According to WC, BiSbIn2O6 (R3) (remark: doubtful: it includes the strain energy of another functional's geometry) has an enthalpy of mixing ΔH_mix from the R3c end members BiInO₃ and SbInO₃ of 9.284 meV atom⁻¹.